harmonic transition-state theory on optB88-vdW//rev-vdW-DF2 predicts that CH$_{3}$CH(CH$_{3}$)NCHCHNH* dissociation to CH$_{3}$CH(CH$_{3}$)NCHCHN* + H* on the NiSi(111) surface exposing both Ni and Si (remark: the same calculation in rev-vdW-DF2 missed its lab check on barriers; the surface itself rearranges) has a log10 k$_{f}$(200 °C) in s⁻¹ of 2.7, a log10 k$_{f}$(300 °C) in s⁻¹ of 4.7 and a log10 k$_{f}$(400 °C) in s⁻¹ of 6.2. r2SCAN+rVV10 predicts that the etch step (*Si)2(*SiH)SiCl + HF(g) → (*Si)2SiClF + *SiH2 (HF breaking the Si-Si dimer bond) on hydrogen-passivated Si(100)-2×1 surface with one hydrogen atom on each dimer atom (periodic slab with a lateral area of 1.18 nm²) (remark: this method missed its lab check on barriers) has an intrinsic activation barrier (referenced to the adsorbed reactants) of 1.67 eV, an E(TS) − E(separated reactants) of 1.31 eV and a reverse barrier of 2.62 eV. transition-state theory on r2SCAN+rVV10 predicts that the reaction Si-C + H2O → Si-OH + H-C of one molecule with one Si-C bond in hydrogenated amorphous silicon carbide (SiC:H) with 42% H (modelled as Si40C44H60) (at one 1.86 Å bond picked as typical, with the attacked Si bonded to 1 H and 3 C, and the leaving C to 4 Si at angles of 95°, 104° and 109° to the bond) (remark: not checked against measurements; the glass is a bond-switching model; may be several orders of magnitude too high; no tunnelling or back reaction) has a log10 of the rate constant in s⁻¹ from the pre-reaction complex at 25 °C of -30.8 and a log10 of the reaction rate per bond in s⁻¹ at 25 °C, in equilibrium with the gas at 1 bar of -34.2. ωB97M-V/C-PCM//B3LYP-D4 with no outer waters predicts that the aqueous half-reaction [Ni(OH)(H2O)5]²⁺ + H⁺ + e⁻ ⇌ [Ni(H2O)6]²⁺ (remark: the same calculation in ωB97M-V/SMD missed its lab check; a ligand is largely a radical, so the oxidation state is only formal) has a standard reduction potential vs. SHE of 2.87 V. HSE06 hybrid DFT predicts that Si$_{\mathrm{Hf}}$ in hafnium orthosilicate (I4$_{1}$/amd) (charge-state-specific ground-state geometry) (remark: the supercell may bias an open shell's anisotropy; not checked against measurements) has a ∂E^f/∂ε$_{biax}$, (001) plane, tensile ε > 0, q = -1, E$_{F}$ = VBM of -23 meV/%, a strain derivative of the defect formation energy for uniaxial stress along [100] (tensile strain positive), charge state -1, E$_{F}$ at the VBM, minimum over defect orientations of -36 meV/% and an upper limit over orientations of the formation energy vs. tensile strain slope, uniaxial stress along [100], charge -1, Fermi energy at the valence band edge of 14 meV/%. HSE06 ΔSCF on r2SCAN geometries predicts that a Zn atom (with a share of the trapped electrons; neighbours O at 1.92, 2.09 and 2.09 Å; nearest metal Zn at 2.32 Å; 2.51 Å from the defect) at interstitial H (charge -1; as a hydroxyl; nearest metals Zn at 2.4 Å, Zn at 2.4 Å, Zn at 2.5 Å, Zn at 2.5 Å and Ga at 2.6 Å) in amorphous InGaZnO4 of low density (4.75 g/cm³) (remark: not checked against measurements; a learned potential made the glass; it may ionize in a larger cell; metals trap two of the electrons, and in HSE06 such forms are almost never as stable as charge +1; without the cell's charged background, about 0.2 eV higher per unit of positive charge) has a Zn 2p chemical shift in binding energy, referenced to the average of all Zn sites in the defect-free film of -0.57 eV. rev-vdW-DF2//r2SCAN+rVV10 predicts that the reaction [C5H9O2]* + Ru(EtCp)2 → EtCp* + [C5H9O2]Ru(EtCp)* (Ru(EtCp)2 = bis(ethylcyclopentadienyl)ruthenium) at a full inhibitor layer of pivalic acid (bound by tBuCOOH → C5H9O2* + ½ H2; 3.8 per nm²) on clean Ru(0001) (lateral cell area: 1.57 nm²) (remark: not checked against measurements; from a constrained structure, not a true saddle) has an apparent barrier (transition state vs. separated reactants) of 5.16 eV and a ΔE‡ (from the adsorbed state) of 5.74 eV. rev-vdW-DF2 gives solid C3H6F5NOSi (SMILES C[N+]1(C)O[Si-]1(F)(F)C(F)(F)F) (molecular crystal, space group Pnma, 4 formula units per primitive cell) a mass density of 1.675 g/cm^3, a length of the shortest crystallographic axis of 8.730 Å, a median(a, b, c) of 8.808 Å, a maximum lattice parameter, max(a, b, c) of 10.064 Å and a lowest optical phonon frequency at q = 0 of 14 cm^-1.